CdZn2O3 (Cm), +2.25% shear strain between [100] and [010]; r2SCAN; energy relative to the unstrained cell 0.555 meV/atom; shear stress 0.616 GPa
Mo2S3Se (P-3m1, no. 164), +1% isotropic strain within the (0001) plane; LDA; volume 17.9 Å³/atom